Sc_Hf-Ti_Hf in monoclinic hafnium oxide in No. 14 (charge 0, spin 1/2, about C1 symmetry, nucleus: O with 3 Hf at 2.05 to 2.20 Å, 2.6 Å from the atom with the most spin) was studied in HSE06 (remark: a lower, rearranged state exists), where its ¹⁷O principal hyperfine coupling constant (smallest in magnitude) equals -2.03 MHz, its ¹⁷O A-tensor eigenvalue of intermediate magnitude equals -2.61 MHz, its largest-magnitude principal value of the ¹⁷O hyperfine tensor equals -47.6 MHz and its core contribution to the ¹⁷O Fermi contact term equals 12.7 MHz.